Simulation summary

TiTaB₂ in P4/mmm was studied in GGA-PBEsol, where its mass per unit volume equals 8.972 g/cc, its average nearest-neighbour interatomic distance equals 2.261 Å, its unit-cell edge length a equals 3.201 Å, its cell length c equals 4.523 Å and its mean distance between the boron site and the 6 closest atoms equals 2.263 Å.